DFT results

Within rev-vdW-DF2//r2SCAN+rVV10, the reaction imidazole → N2C3H3* + H* (by N-H scission, opening one of the surface's Si-N bonds) on a-Si$_{3}$N$_{4}$ surface bearing 4.3 NH$_{2}$ groups and 4.3 NH groups per nm² (1.16 nm² supercell) (remark: r2SCAN+rVV10 missed its lab check on barriers; its edge-sharing tetrahedra may be unusually reactive; one patch of a glass that a learned potential made; the slab has a lower form) is found to have an activation energy E$_{a}$ referenced to the adsorbed state of 1.08 eV and a TS energy relative to separated reactants of 0.18 eV. the gas-phase dissociative electron attachment e⁻ + Rh(CNMe) → Rh⁻ + CNMe (CNMe: methyl isocyanide) was studied in CCSD(T)//ωB97X-D3(BJ) (remark: not checked against measurements; some of this molecule's thresholds have a large triples correction; an atom's spin-orbit lowering may be too small), where its thermodynamic threshold (T = 0 K) equals 1.01 eV. β-Ga2O3 (C2/m) with Cl on 5.56% of the O sites (3.2×10²¹ cm⁻³) (periodic array of neutral dopants, site beside 3 Ga (1 of them tetrahedral), at the undoped r2SCAN lattice, no spin-orbit coupling) was studied in TASK on r2SCAN geometries (remark: not checked against measurements), where its relative band velocity at E$_{F}$ (doped/undoped, with the dopant-array band-folding correction) equals 0.92, its unfolded spectral weight at the Fermi wave vector k$_{F}$ equals 83 %, its Cl-projected weight of the band at E$_{F}$ equals 2.4 % and its host band weight on the substitution site before doping (at the Fermi surface) equals 3.0 %. An In atom (bonded to 5 O at 2.06 to 2.28 Å) in a-InGaZnO (In:Ga:Zn = 2:1:1) (defect-free, melt-quenched sample 2) was studied in r2SCAN (remark: such values missed their lab check, which had only other elements; a learned potential made the glass), where its quadrupole coupling constant C_Q of ¹¹⁵In equals 180 MHz and its asymmetry parameter η of the electric field gradient tensor equals 0.78. the SiCl$_{4}$/GaP(110) adsorption system with a bare substrate (molecularly adsorbed at 0.80 per nm²) was studied in rev-vdW-DF2//r2SCAN+rVV10 (remark: the same calculation in r2SCAN+rVV10 missed its lab check; at best metastable, as a reacted form is lower in r2SCAN+rVV10), where its adsorbate binding energy E$_{b}$ (more negative = stronger binding) equals -0.44 eV. A Ga atom (bonded to 5 O; 3.54 Å from the defect) at an O vacancy (charge 0; the missing O was bonded to 1 In, 1 Ga and 1 Zn; nearest metals In at 1.4 Å, Ga at 1.6 Å, Zn at 2.3 Å, Zn at 2.8 Å and Zn at 3.0 Å) in amorphous InGaZnO4 was studied in r2SCAN (remark: not checked against measurements; a learned potential made the glass; with the core hole its sign may differ), where its Ga 1s BE shift (initial state only) vs. mean Ga BE of the defect-free film equals -0.06 eV and its change in the atom's initial-state Ga 1s binding energy on introducing the defect equals 0.03 eV. Fluorine at an interstitial site in TiN (Fm-3m, no. 225) (at 1 bar F$_{2}$, assuming no compound formation) was studied in RPBE on rescaled r2SCAN geometries (remark: not checked against measurements), where its log10 of the fluorine solubility (atoms per host atom) at 100 °C equals -42.8, its log10 of the fluorine solubility (atoms per host atom) at 400 °C equals -25.9 and its log10 of the fluorine solubility (atoms per host atom) at 800 °C equals -18.1. A Ga atom (neighbours O at 1.81, 1.85 and 1.91 Å; nearest metal Zn at 2.76 Å; 1.59 Å from the defect) with the most spin in its sphere at an O vacancy (charge +1; the missing O was bonded to 2 Ga and 1 Zn; nearest metals Ga at 1.6 Å, Zn at 1.8 Å, Ga at 2.1 Å, Zn at 3.4 Å and Zn at 3.4 Å) in amorphous GaZnO_x (Ga/Zn = 1/5) was studied in r2SCAN (remark: a learned potential made the glass; this form is never the stable one in HSE06), where its s-orbital spin population in the atom's PAW sphere equals 0.086 electrons, its spin-up minus spin-down p occupancy of the atom's PAW sphere equals 0.108 electrons and its d component of the site-projected spin magnetisation (PAW sphere) equals 0.007 electrons. the reaction CH2OH* → CH2* + OH* on ε-TaN(10-11) was studied in non-spin-polarized r2SCAN+rVV10//rev-vdW-DF2 (remark: the same calculation in rev-vdW-DF2 missed its lab check; these minima needn't be the lowest), where its forward barrier height from the neighbouring reactant-side minimum to the transition state equals 0.461 eV and its reverse barrier height measured from the first local minimum past the saddle point equals 1.317 eV. gaseous RuOF (name: fluorooxoruthenium) was studied in ωB97X-D3(BJ) (remark: a ground state's spin is unsure), where its Ru–O interatomic distance equals 1.609 Å, its Ru–F interatomic distance equals 1.838 Å and its F-Ru-O bond angle equals 159 °. Within HSE06 ΔSCF on r2SCAN+rVV10 geometries, an S atom (bonded to 2 H, and to Si of the surface) of intact adsorbed H2S on bare Si(100), with buckled dimers (p(2×2)) (coverage 0.85 per nm²) (remark: not checked against measurements; at best metastable, as a reacted form is lower) is found to have a XPS chemical shift of S 2p3/2 vs. S bonded to 2 H in H$_{2}$S(g) of -0.56 eV. Within RPBE, Al substituting for Sc at the coincidence interface of Al$_{3}$Sc(111) with N-terminated TiN(111) (Γ = 1/0.87 nm⁻² (antisite atoms), 1:4 surface-cell registry, azimuthal rotation 0°, TiN strained -3.4% and -3.4%) (remark: not checked against measurements; an idealized interface, with no sites tried inside the TiN) is found to have a lowest segregation energy, referenced to a substitutional site in bulk Al$_{3}$Sc (negative values favour segregation) of -1.00 eV.